Calculated properties

[r2SCAN meta-GGA] Y2LuAlS6 (space group R3): softest optical mode frequency at q = 0 (negative if unstable) = 89.22 cm-1, mean electronic dielectric constant ε∞ = 5.994, direction-averaged n(0) = 2.448, ne − no = -0.017
[DFT (PBEsol)] cubic ZnY3C (space group Pm-3m): bulk modulus = 76 GPa
[MACE-MPA-0 (machine-learned potential)] monoclinic Sr4Pd3PtAs4 (space group C2): formation energy per atom = -1.0 eV/atom
[PBEsol+DMFT] ZrTaNb2N4 (space group Pmm2): maximum dynamically screened moment of a d shell in the paramagnetic state = 0.097 μB, max. d-shell μ_inst = 1.580 μB, quasiparticle mass renormalization = 1.055
[r2SCAN meta-GGA] trigonal RbNiAsF6 (space group P3) (remark: doubtful): reciprocal of the direction-averaged inverse hole effective mass = 7.109 m_0
[optB88-vdW] trigonal Li2TeI6 (space group P-31m) (remark: without LO-TO splitting): highest-frequency Γ mode without LO–TO splitting = 264 cm-1
[DFT (PBEsol)] rhombohedral CaGeTe2 (space group R-3m), at a pressure of 3 GPa: low-frequency dielectric constant = 33
[HISS] ZrTiSi4 (space group C2/m): average volume per atom = 15 Å^3/atom